Calculated properties

Compound	System	Functional	Remark	Adsorption energy for molecular (undissociated) adsorption, negative if favorable [eV]
aminated m-HfO2(001) with 3.8 bridging NH2/nm² and 3.8 bridging OH/nm²	Mo(CO)6 adsorbed, 1.06 nm² cell	optB88-vdW//r2SCAN+rVV10	not checked against measurements; the slab has a lower form	-0.66
clean TiN(100) surface	MoCl5 adsorbed on a full inhibitor layer of isopropanol (bound by iPrOH → C3H7O* + ½ H2; 5.0 per nm²), 1.78 nm² cell	rev-vdW-DF2//r2SCAN+rVV10	not checked against measurements; the adsorbed precursor is ionized, so this holds only at about one per cell	-1.67
α-cristobalite SiO2(101) surface with 4.9 Si-H groups per nm²	(cyclopentadienyl)tris(dimethylamido)hafnium adsorbed, 1.63 nm² cell	r2SCAN+rVV10	not checked against measurements	-0.64